DFT results

Within r²SCAN, a neutral In vacancy (site 2 of 4) in In4AlP2As3 [P1] (30-atom cell) (remark: doubtful: the moment doesn't fit the electron count, so bands are partly filled on this k-mesh) is found to have a computed largest spacing between adjacent energy levels near the Fermi level of 0.494 eV and a computed E_LUMO − E_HOMO of 0.000 eV.

Within r²SCAN, the point defect V_Mg^× (next to 12 Co, 1 Mg and 3 Nb) in Mg3NbCo8 [P3m1] (36-site supercell) is found to have an electronic density of states near the Fermi level (within about 0.4 eV) of 0.821 states/eV per atom, a spin polarization P close to the Fermi level of -46.64 % and a highest spin moment of any atom of 1.855 μ_B.

Within PBEsol+SOC, the point defect Hg_Ir^× in Ir2HgO6 [P-31m] (27-site supercell) is found to have an electronic density of states near the Fermi level (within about 0.4 eV) of 0.644 states/eV per atom, a total magnetization of the cell of 0.006 μ_B and a highest spin moment of any atom of 0.004 μ_B.

A slab cut parallel to the (100) plane of Y2HfGa2 (around 14 Å in thickness, indices relative to the ordered structure's axes, outermost Ga exchanged for Al) was studied in PBEsol, where its electronic density of states near the Fermi level (within about 0.2 eV) equals 1.187 states/eV per atom.